First-principles data

non-crystalline In-Ga oxide of metal composition In:Ga = 2:1, O atom (bonded to 3 In and 2 Ga; 3.26 Å from the defect) at an O vacancy holding one H (charge -1; as H on metal; the missing O was bonded to 2 In and 2 Ga; nearest metals In at 1.9 Å, Ga at 1.9 Å, Ga at 2.1 Å, In at 2.6 Å and Ga at 3.5 Å) / HSE06 on r²SCAN geometries (remark: such values missed their lab check; a learned potential made the glass; metals trap two of the electrons, and in HSE06 such forms are almost never as stable as charge +1) / ¹⁷O C_Q: 2.15 MHz
monoclinic hafnium oxide in P21/c, Mg interstitial, defects of charge +2, no scattering by free electrons or holes, mean over crystal directions / PBEsol (partly with r²SCAN force constants) + T-matrix and Boltzmann transport (remark: the same calculation in r2SCAN missed its lab check on dopants that give free carriers; the defect's scattering is probably a little low; the host's anharmonic force constants fit less well than usual) / lattice thermal conductivity (LTC) with 1 × 10^17 defects/cm^3 at T = 300 K: 13.1 W/mK / κL at 300 K with 1 × 10¹⁸ defects/cm³: 13.1 W/mK / κ_lat(300 K) at a defect concentration of 1×10¹⁹ cm⁻³: 12.8 W/mK / 300 K lattice thermal conductivity at a defect density of 1E20 cm-3: 10.7 W/mK / κ_lat(300 K) at a defect concentration of 1×10²¹ cm⁻³: 5.91 W/mK
purple plague in Fm-3m, freestanding 0.42 nm (110) film, at 300 K, for charge transport in the [1-10] direction in a slab of 2 atomic planes / RPBE on rescaled r²SCAN geometries (remark: not checked against measurements) / ballistic conductance per unit width at E − EF = -0.2 eV: 3.77 G₀/nm / ballistic conductance per unit width at E − EF = -0.1 eV: 3.53 G₀/nm / ballistic conductance per unit width at E − EF = +0.1 eV: 3.13 G₀/nm / ballistic conductance per unit width at E − EF = +0.2 eV: 3.56 G₀/nm
surface reaction HCOOH(ads) → CHOH(ads) + O(ads) on Cp-covered Rh(111) (1.9 Cp nm⁻²), slab area 1.57 × 10⁻¹⁴ cm² per cell / harmonic transition-state theory on r²SCAN+rVV10//rev-vdW-DF2 (remark: the same calculation in rev-vdW-DF2 missed its lab check on clean surfaces' barriers; the slab's lower magnetic state isn't used) / log10 of the reverse rate coefficient in s⁻¹ per surface site at 300 °C, for unit coverages of the reacting species: 5.2
reactant complex of the gas-phase protolysis Al(CH3CH(CH3)O)(CH3)2 + CH3SH → Al(CH3S)(CH3)2 + CH3CH(CH3)OH, S = 0 / ωB97X-D3(BJ) / S_rel (298 K, 1 bar, separated reactants as zero): -179.6 J/(mol K) / net charge of the first reactant fragment from Hirshfeld population analysis: -0.28 e
amorphous oxide with a metal composition of In:Ga:Zn = 1:3:6, O atom (bonded to 1 Ga and 2 Zn; 3.54 Å from the defect) at an O vacancy holding one H (charge -1; as H on metal; the missing O was bonded to 2 Ga and 2 Zn; nearest metals Zn at 1.8 Å, Zn at 2.2 Å, Ga at 2.7 Å, Ga at 3.1 Å and Ga at 3.4 Å) / r2SCAN (remark: such values missed their lab check; a learned potential made the glass; it may ionize in a larger cell; metals trap two of the electrons, and in HSE06 such forms are almost never as stable as charge +1; the sign means little, as η is near 1) / ¹⁷O C_Q: 4.25 MHz / ηQ: 0.90
ScAl in Pm-3m, B diffusing interstitially, p(B2H6) = p(H2) = 1 bar, assuming a dilute solution and no compound formation / r²SCAN+rVV10 + harmonic transition-state theory on rescaled r²SCAN geometries and vibrations (remark: not checked against measurements; the whole cell distorts at a saddle, so it may depend much on the cell's size; beyond the dilute limit, so only a formal value) / log10 P (permeability in atoms/m/s, T = 400 °C): 16.1 / log10 P (permeability in atoms/m/s, T = 800 °C): 20.5
(0001) surface of β-Si3N4 with OH and NH coverages of 6.0 and 6.0 nm⁻², Hf atom (in C11H24HfN3; bonded to 3 N and 5 C, and to O of the surface) of reacted HfCp(NMe2)3 (turned into C11H24HfN3 (with H from the slab, on O)), coverage = 0.67/nm2 / r²SCAN+rVV10 (remark: the surface is metastable, as it has a lower form; other products may be lower) / smallest bonded Hf–N distance: 2.03 angstrom / longest Hf–N bond length: 2.40 angstrom / smallest bonded Hf–C distance: 2.52 angstrom / longest Hf–C bond length: 2.55 angstrom / adsorbate–substrate bond distance d(Hf–O): 2.22 angstrom / height h above the top non-H atom of the adsorbate-free slab: 2.3 angstrom
zirconium silicate in I41/amd, Y atom occupying a Zr lattice site, charge +1, spin 1, about C1 symmetry, nucleus: Si with 4 O at 1.60 to 1.66 Å, 3.54 Å from the atom with the most spin / PBEsol on HSE06 geometries (remark: the isotropic part lacks core polarization) / Si-29 contact hyperfine constant: 8.76 MHz / A_dip(²⁹Si) (A∥ = A_iso + 2A_dip): -0.35 MHz
arsenic-doped CdTe (F-43m) with a dopant concentration of 9.0×10²⁰ atoms/cm³ (6.25% of the tellurium replaced), periodically repeated neutral impurity, at the pure host's r2SCAN+rVV10 lattice constants, SOC not included / r2SCAN (remark: not checked against measurements) / calculated Eg (undoped host): 1.208 eV
hexagonal La2O3 in P-3m1, Si on La's site next to Zr on La's site, charge +1, spin 1/2, about Cs symmetry, nucleus: La with 7 O at 2.37 to 2.72 Å, 5.76 Å from the atom with the most spin, mean of 2 alike / HSE06 (remark: hardly checked against measurements for such a metal; this charge is never the stable one; the isotropic part lacks core polarization) / eigenvalue of the ¹³⁹La hyperfine interaction tensor with the smallest absolute value: 7.12 MHz / ¹³⁹La A-tensor principal component (intermediate in magnitude): 7.26 MHz / ¹³⁹La A-tensor principal component (largest in magnitude): 8.04 MHz
the reaction Mo(PF3)5* → Mo(PF3)4* + PF3* on Mo/Si-terminated tetragonal MoSi2(110) / harmonic transition-state theory on optB88-vdW//rev-vdW-DF2 (remark: the same calculation in rev-vdW-DF2 missed its lab check on barriers; only an estimate, as no saddle converged) / log10 of the forward rate coefficient in s⁻¹ at 200 °C: 11.0 / log10 of the forward rate coefficient in s⁻¹ at 300 °C: 11.2 / log10 of the forward rate coefficient in s⁻¹ at 400 °C: 11.4 / log10 of the reverse rate coefficient in s⁻¹ per surface site at 300 °C, for unit coverages of the reacting species: -6.5
non-crystalline Ga-Zn oxide of metal composition Ga:Zn = 1:1, O atom (bonded to 1 Ga and 2 Zn at 1.84 to 1.96 Å), no defects, quench #3 / r2SCAN (remark: such values missed their lab check; a learned potential made the glass) / ¹⁷O C_Q: 3.50 MHz / ηQ: 0.75
zinc-blende cadmium telluride, Tc atom occupying a Cd lattice site, spin state with total moment 4 μB for defect charge +1 and 5 μB for defect charge 0 / HISS (remark: the spin is unsure; such values missed their lab check) / vertical photoluminescence energy for electron capture at charge +1: 1.50 eV / vertical excitation energy from the VBM to the defect level, initial charge state +1: 0.35 eV
aqueous oxidation of the Si-Si bond of SiH(OSiH3)2-SiH3 (a cluster model of silicon's native oxide) by HO2⁻, stepwise oxidation mechanism, 3 additional explicit waters, etchant concentration 1 mol/L / r²SCAN-D4/SMD//B3LYP-D4 (remark: this method missed its lab check; the change with temperature is unreliable) / decadic logarithm of the Eyring–Polanyi rate per bond in s⁻¹ at 80 °C with etchant at 1 mol dm⁻³: 9.1
clean Ge(100) (p(2×2), buckled dimers), one impact of a neutral 15 eV Ar atom, at normal incidence, aiming point 0.1 Å from the highest Ge atom, line of incidence 0.10 Å from surface Ge and 1.87 Å from Ge at a depth of 1.6 Å, substrate at 0 K, depths relative to the highest substrate atom, positive into the substrate / r²SCAN molecular dynamics (remark: the slab is thin for this impact; one trajectory, not a mean) / projectile depth d(t = 76.1 fs): -2.04 angstrom